TiNb2Mo3 (Cmmm) | DFT (r2SCAN) | ρ 8.808 g cm⁻³ | nearest-neighbor distance averaged over all atoms 2.730 Å | cell length a 3.216 Å | b lattice parameter 4.586 Å | lattice parameter c 13.33 Å | average Ti-site bond length (8 nearest neighbors) 2.748 Å
ordered Nb0.5Ta0.5Mo2 (Cmmm) | DFT (r2SCAN) | ρ 11.14 g cm⁻³ | nearest-neighbor distance averaged over all atoms 2.746 Å | cell length a 4.510 Å | b lattice parameter 9.634 Å | lattice parameter c 4.511 Å | average Nb-site bond length (8 nearest neighbors) 2.791 Å
K2SiCl6 (Fm-3m) | hybrid DFT (HSE06) | ρ 2.260 g cm⁻³ | nearest-neighbor distance averaged over all atoms 2.491 Å | cell length a 9.787 Å | average K-site bond length (12 nearest neighbors) 3.468 Å
VRh (P2/m) | DFT (r2SCAN) | ρ 9.541 g cm⁻³ | nearest-neighbor distance averaged over all atoms 2.531 Å | cell length a 4.483 Å | b lattice parameter 2.754 Å | lattice parameter c 6.537 Å | β angle of the conventional unit cell 95.63 deg